With r2SCAN+rVV10//rev-vdW-DF2, we obtain for MoO2Br2* dissociation to MoOBr2* + O* on NH/Mo(110) with 10.7 NH species/nm² (1.12 nm² cell) (remark: the same calculation in rev-vdW-DF2 missed its lab check on clean surfaces' barriers; the layer rearranges into a higher form than its reference, and a lower one may exist; the barrier may be far too high, as the path may not begin at the reactant's lowest pose) an activation energy from the adsorbed reactant of 1.13 eV.
With r2SCAN-D4/SMD//B3LYP-D4, we obtain for acid hydrolysis of the Cd–Se bond in the CdSe cluster model Cd(OH)(H2O)2-SeH by aqueous H3O⁺ (3 further explicit waters, etchant at 1 mol/L, hydrolysis) (remark: this method missed its lab check; the change with temperature is unreliable; a structure keeps a stray imaginary mode; the metal has fewer neighbors than in many solids, so may react far more easily than its film; the metal may hold too few waters; ωB97M-V's barriers on metals are below measured ones) a common logarithm of the transition-state theory (TST) rate per bond per second in 1 molar etchant at 80 °C of 5.6 and a common logarithm of the transition-state theory (TST) rate per bond per second in 1 molar etchant at 160 °C of 7.0.
Calculations on Al(EtCp)(CH3) adsorbed on Al-terminated NiAl(100) with rev-vdW-DF2 (remark: this method missed its lab check; an adsorbate's ring lies on the surface, and has nearly left its metal; some starts fell apart, so it may be short-lived) yield a formation energy E_f with respect to solid aluminum and gaseous CH4 and H2 of 5.34 eV.
Calculations on wurtzite GaN with Mg on 8.33% of the cation sites and Zr on 8.33% of the cation sites ((0001) film at 0% biaxial strain, one quasi-random Ga40Mg4Zr4N48 cell, uniform polarization reversal through the layered hexagonal structure) with LDA (remark: not checked against measurements) yield a polarization switching barrier of 431.5 meV per formula unit, an energy difference between the reversed and initial states at fixed dopant positions of 3.0 meV per formula unit and a spontaneous polarization P_s (half the switched charge along c) of 128.1 μC cm⁻².
With rev-vdW-DF2, we obtain for a SiCl4 adsorbate on Si-terminated TaSi2(10-12) bearing 6.5 Br atoms nm⁻² (1.53 nm² cell) (remark: this method missed its lab check on clean surfaces) a binding energy to the surface (negative if bound) of -0.35 eV and a change in adsorption energy relative to the clean surface (positive = weaker binding) of 0.06 eV.
Calculations on the band of the antisymmetric Si-C stretch of CH3 bonded to Si (mixed with the rock of CH3 bonded to Si; skeletal bend at Si bonded to two C, N and O; one mode per cell) at the reacting site after the step O-H* + SiMe3(NC4H8) → O-SiMe2(NC4H8)* + CH4 on amorphous SiO2 with 4.1 OH/nm² (1.5 nm² cell) with r2SCAN+rVV10 (remark: such values missed their lab check in r2SCAN+rVV10; one small patch, and a learned potential made the glass; the product may have lower forms) yield a vibrational frequency in the harmonic approximation of 806 cm^-1 and a harmonic frequency with H replaced by D of 725 cm^-1.
Calculations on one F atom filling a monovacancy 0.3 Å beneath the Ru(10-11) surface (F moves off-site on relaxation) with r2SCAN+rVV10 on rescaled rev-vdW-DF2 geometries (remark: the same calculation in rev-vdW-DF2 missed its lab check on pure metals) yield a F-for-Ru substitutional energy with μ(F) = E(HF, gas) − ½E(H2, gas) and μ(Ru) = E(solid Ru) per atom of 0.38 eV and an E_seg (vs. equivalent site 4.4 Å deep, negative when this site is preferred) of -4.02 eV.
Calculations on one impact of a neutral 50 eV Ar atom on (0001)-oriented beta-Si3N4 with 6.0 NH2 plus 6.0 NH per nm² of surface (incident along the normal, aimed at a point 0.1 Å from the highest Si atom, on a line that passes 0.52 Å from H 0.9 Å above the top and 0.98 Å from N at the top, slab at 0 K) with r²SCAN (remark: not checked against measurements; a longer run might end differently; one trajectory, not a mean) yield a lasting change in total energy on going from the undisturbed target and free incident particle to the relaxed target plus any departed particles at rest of 5.47 eV.
Calculations on the Cu(hfac)(cod)* → Cu(cyclo[CCH2CH2CHCHCH2CH2CH])(hfac)* + H* step on the aluminum-terminated θ-CuAl2(001) surface precovered with 3.8 CH3 per nm² (1.83 nm² cell, cod: 1,5-cyclooctadiene, hfac: hexafluoroacetylacetonate) with rev-vdW-DF2 (remark: this method missed its lab check on clean surfaces' barriers; the surface itself rearranges; a bond is so stretched that an adsorbate may be little more than its pieces; an adsorbed state may be short-lived; it may split as it lands; the search may have missed a lower arrangement of the layer; the barrier may be too low, as DFT didn't follow the whole path) yield an activation energy from the adsorbed reactant of 1.33 eV.
With rev-vdW-DF2, we obtain for the band of the scissor of CH2 bonded to two C (one mode per cell) at the reacting site after the step Si-H* + Ru(EtCp)(dmpd) → Si-Ru(EtCp)* + Hdmpd (dmpd = 2,4-dimethylpentadienyl) on Si(100)-(2×1), with one H on each dimer atom (1.2 nm² cell) (remark: not checked against measurements; the product may have lower forms) an integrated IR absorption intensity per cell, polarised along the surface normal of 2.0 km/mol.
Calculations on an ordered monolayer of the phosphonic acid C18H39O3P (R-PO(OH)2 → RPO3* + H2, R = octadecyl) on bare (111)-oriented nickel surface (4.81 molecules per nm², 1 per cell) with optB88-vdW on rev-vdW-DF2 geometries (remark: not checked against measurements; noisy by about 0.05 eV) yield a bare-substrate work function of 5.38 eV.
Calculations on the C-H pair (C_O–H_i) in o-HfO2 (Pca2_1) (charge +3, at a 3-fold site of O, C1 symmetry, local vibrational mode: the 4th highest of 5, mainly a stretch of O-C) with r²SCAN (remark: its lab check passed, but had no case like this) yield a Δω_harm (¹²C→¹³C at defect C) of -23.0 cm^-1 and a Δω_harm (¹⁶O → ¹⁸O at an O site 1.44 Å from the defect C) of -15.7 cm^-1.
With r²SCAN, we obtain for Ca on Al's site next to Si on Al's site in α-Al2O3 (R-3c) (charge -2, C1 symmetry, atom: the defect's Si, with 3 O as neighbours) a largest eigenvalue of the on-site force-constant matrix (all other atoms held fixed) of 37.2 eV/Å², an on-site force constant along the intermediate principal axis (all other atoms fixed) of 32.8 eV/Å² and a minimum principal value of the onsite force-constant tensor Φ_ii (all other atoms clamped) of 24.5 eV/Å².
With TASK, we obtain for Ti replacing Si near the interface of a SiO2 overlayer on Si3N4 (1.1 Å into the amorphous SiO2 from interface 2, at a site bonded to 1 N + 3 O) (remark: one site in one model; shallow levels aren't counted) a q(E_F = E_VBM), a-Si3N4 of 0.00 e and a charge state of lowest formation energy at the conduction band minimum of amorphous Si3N4 of -1 e.
With r2SCAN molecular dynamics, we obtain for the recoil ejection of AlF from the surface of AlN(0001) partially F-terminated, 3 F to every 4 top-layer Al (kick along the outward normal to the group AlF as a whole with ligands that it shared with its neighbours, which has 3 Al-N, 1 Al-F and 1 F-Al bonds to the surface and whose Al lies 1.69 Å below the highest atom, 1.00 nm² cell at 0 K) (remark: not checked against measurements; it passes close to another atom; the threshold for a recoil of one of its atoms alone could be quite different) a threshold kick energy for the Al to escape as AlF2 of 12.8 eV.
With ωB97X-D3(BJ), we obtain for the gas-phase protolysis HfHI3 + H2 → HfH2I2 + HI a d(Hf-I) for the reacting bond of reactant 1 of 2.64 angstrom, a Mayer's bond order for the reacting hafnium-iodine bond in the first-listed reactant of 1.23, a first reactant's Hirshfeld charge on hafnium of 0.46 e, a reactive hydrogen–hydrogen bond length in the second reactant of 0.76 angstrom and a Mayer bond index of the reacting H–H bond of the second reactant of 1.00.